DFT results

Crystal; Symmetry; System; Functional; Result; expt.
Zr3Ti3B2S4; P-6m2; -; DFT-r2SCAN; bulk modulus 149 GPa; -
YPtGe; P63/mmc; -; DFT-r2SCAN; volume 20.0 Å³/atom; -
orthoferrite TbFeO3; -; -; r2SCAN linear response; "magnon bandwidth by linear response 96 meV; Curie-Weiss temperature by linear response -780 K; magnon speed by linear response 33.4 km/s"; Curie-Weiss temperature = -138.6 K (Curie-Weiss fit, magnetic susceptibility)
Y2WO6; C2/m; -; DFT-r2SCAN; energy of formation -3.19 eV/atom; Y2WO6 (P2/c): formation enthalpy = -2929 kJ/mol, or -3.373 eV/atom
Na6Li3As; Pmmn; -; DFT-PBE; volume 28.4 Å³/atom; -
U2BeN; Cmcm; -; DFT-r2SCAN; energy of formation -0.50 eV/atom; -
Co9Ni7H4; Cmmm; -; DFT-r2SCAN; "density 8.55 g/cm³; energy above competing phases 30 meV/atom; cohesive energy 4.21 eV/atom; states at Fermi level 0.66 per eV per atom"; -
GeSbAsTe; Pm; -; vdW-DF3-opt2; volume 27.3 Å³/atom; -
CsFeGeO4; P6_3; -; r2SCAN+U; density 4.25 g/cm³; -
CsCu3S2; P-3m1; -; DFT-HSE06; calculated band gap 2.68 eV; -
NeSrTa2O6; Amm2; -; DFT-HSE06; energy of formation -2.73 eV/atom; -
InTaS3I; P21/m; -; r2SCAN+rVV10; energy of formation -0.84 eV/atom; -
K2UTcO6; Fm-3m; -; DFT-HSE06; "calculated least direct gap 2.35 eV; density 6.25 g/cm³"; -
Na3(HSO4)(SO4)·2H2O; P1; -; DFT-r2SCAN; energy of formation -1.55 eV/atom; -
Ag3SCl; R3; -; r2SCAN+rVV10; "density 6.17 g/cm³; energy above competing phases 34 meV/atom; cohesive energy 3.09 eV/atom"; -
LiNiWCl6; P2221; element: W; PBEsol+U+V; "mean U by linear response 3.03 eV; mean V to the ligands by linear response 0.10 eV; d share of the valence-band top by PBEsol+U+V 51 %"; -
K2Ni2CoF9; Cmmm; -; r2SCAN+U fit to orders, Monte Carlo; Néel temperature by the fit to orders 304 K; -
NiGa2Se4; P1; -; DFT-r2SCAN; volume 23.8 Å³/atom; -
NaPbIF2; P2_1/m; -; HSE06+D3; "calculated least direct gap 4.51 eV; density 5.72 g/cm³; energy above competing phases 52 meV/atom"; -
double perovskite Sr2ZnWO6; P2_1/c; -; DFT-r2SCAN; bulk modulus 151 GPa; -
NaCaFe4P4; P4/mmm; spin polarisation off; r2SCAN+rVV10; calculated band gap 0.00 eV; -
BaRhO3; Pm-3m; -; DFT-r2SCAN; net moment 0.29 μB/atom; -
Cs3Ni2F7; Cmmm; -; r2SCAN+U; volume 18.0 Å³/atom; -
CrFeNi2; I4/mmm; -; DFT-r2SCAN; lead of parallel spins over the best other order -226 meV per magnetic atom; -